Computed values

## amorphous Ta2O5 surface bearing 4.7 OH groups per nm², reaction Hf(MeCp)2Me2 → Hf(MeCp)2Me* + Me* (Hf(MeCp)2Me2 = dimethylbis(methylcyclopentadienyl)hafnium), surface cell area 1.27 nm²
r2SCAN+rVV10 results
remark: not checked against measurements; one patch of a glass that a learned potential made; the slab has a lower form
reaction energy with the products still adsorbed, referenced to the separated reactants: -1.76 eV

## SiCH3* + H* → Si* + CH4* on PtSi(011) (Si termination, cell with b < a < c)
r2SCAN+rVV10//rev-vdW-DF2 results
remark: not checked against measurements
reaction energy at infinite separation of the adsorbed species: 0.88 eV

## dissociation of adsorbed SiI2OH into SiIOH* and I* on Si-terminated Mo3Si(110)
optB88-vdW//rev-vdW-DF2 results
remark: not checked against measurements
reaction energy at infinite separation of the adsorbed species: 0.12 eV

## Si0.5Ge0.5(100)-2×1 capped with one H per dimer atom, etch step (*Ge)GeH3 + H(g) → *Ge• + GeH4(g) (H• breaking the last Ge-Ge back bond; once the site has reacted with 2 H2), 1.22 nm² supercell
HSE06-D3(BJ)//r2SCAN+rVV10 results
remark: not checked against measurements; its electronic state is in doubt; one random arrangement of the alloy
reaction energy with products still adsorbed, relative to the separated reactants: -1.54 eV
desorption energy (E_des) of the gas-phase product: 0.36 eV

## C atom detachment from a C6* chain to give CCCCC* + C* on Rh(111), chain-C6: a chain of bare carbon atoms
RPBE//rev-vdW-DF2 results
remark: not checked against measurements
reaction energy at infinite separation of the adsorbed species: -0.08 eV

## CH2NH* → CH2* + NH* on Si-terminated tetragonal MoSi2(112)
r2SCAN+rVV10//rev-vdW-DF2 results
remark: not checked against measurements
reaction energy at infinite separation of the adsorbed species: -0.72 eV

## beta-Si3N4 (0001) surface bearing 6.0 NH2 and 6.0 NH per nm², etch step (*N)2Si(OH)2 + H2O(g) → (*N)Si(OH)3 + *NH (H2O breaking the Si-N back bond; once the site has reacted with 1 H2O; the site also has a dative bond to *NH2), 1.50 nm² supercell
r2SCAN+rVV10 results
remark: not checked against measurements; other bonds change too
ΔE from the separated reactants to the product: -1.44 eV
lowest reaction energy found among the sites, separated reactants to product: -1.68 eV

## α-cristobalite SiO2(101) with 4.9 single Si-OH groups per nm², reaction O-SiH2(NHtBu)* + NH3 → O-SiH2(NH2)* + tBuNH2 (co-reactant's ligand exchange; following O-H* + SiH2(NHtBu)2 → O-SiH2(NHtBu)* + tBuNH2; the grafted Si is bonded to one O of the surface), 1.63 nm² supercell
HSE06-D3(BJ)//r2SCAN+rVV10 results
remark: not checked against measurements; the by-product is still bonded
energy change from separated reactants to products still adsorbed on the surface: 0.02 eV
E_des of the gaseous product: 0.42 eV

## otherwise unpassivated Si(001)-(2×1), reaction CH3* + H* → CH4(g) (recombinative desorption) at the two atoms of one dimer (Si-CH3 and Si-H), 2.36 nm² supercell
HSE06-D3(BJ)//r2SCAN+rVV10 results
remark: not checked against measurements
reaction energy to the separated products: 1.84 eV

## bare Ru(0001), reaction Ru(acac)2(CO)2 → Ru(acac)(CO)2* + acac* (Ru(acac)2(CO)2 = bis(acetylacetonato)dicarbonylruthenium), 1.57 nm² cell
rev-vdW-DF2//r2SCAN+rVV10 results
remark: not checked against measurements
reaction energy from the separated reactants to the adsorbed products, with the surface annealed: -3.58 eV

## decomposition of surface-bound AlHCl to surface-bound AlH and chlorine adatom on Ir(111)
r2SCAN+rVV10//rev-vdW-DF2 results
remark: this method puts whole depositions too far uphill; a bond is so stretched that an adsorbate may be little more than its pieces
reaction energy at infinite separation of the adsorbed species: 1.17 eV

## surface reaction Mo(CH2CHCH2)(ads) + O(ads) → Mo(ads) + CH2CH(CH2)O(ads) on Mo(110)
RPBE//rev-vdW-DF2 results
remark: this method puts whole depositions too far uphill
reaction energy at infinite separation of the adsorbed species: 1.75 eV

## amorphous HfO2 with 6.7 OH per nm², reaction [C4H9O3P]H* + Hf(OtBu)4 → [C4H9O3P]Hf(OtBu)3* + tBuOH (Hf(OtBu)4 = tetrakis(tert-butoxo)hafnium) at a full inhibitor layer of butylphosphonic acid (bound by BuPO3H2 + OH* → PC4H10O3* + H2O; 3.3 per nm²), less one molecule per cell,, 1.19 nm² cell
rev-vdW-DF2//r2SCAN+rVV10 results
remark: not checked against measurements; one patch of a glass that a learned potential made; other bonds change too
reaction energy with the products still adsorbed, referenced to the separated reactants: -0.84 eV
overall energy change of reaction from isolated reactants to isolated products: -0.10 eV

## the reaction SiFI* → SiI* + F* on Si-terminated CoSi2(111)
rev-vdW-DF2 results
remark: not checked against measurements
reaction energy at infinite separation of the adsorbed species: 0.14 eV

## amorphous Al2O3 surface bearing 7.2 OH groups per nm², reaction O-H* + EtI → O-C2H5* + HI (EtI = iodoethane), surface cell area 1.11 nm²
r2SCAN+rVV10 results
remark: not checked against measurements; one patch of a glass that a learned potential made; other bonds change too; the slab has a lower form
reaction energy with the products still adsorbed, referenced to the separated reactants: 0.17 eV
overall energy change of reaction from isolated reactants to isolated products: 0.38 eV
product desorption energy: 0.21 eV

## elementary step CHNH* → CNH* + H* on β-Mo2N(001) (Mo/N termination)
RPBE//rev-vdW-DF2 results
remark: not checked against measurements; the program warned about an electronic state
reaction energy at infinite separation of the adsorbed species: 0.12 eV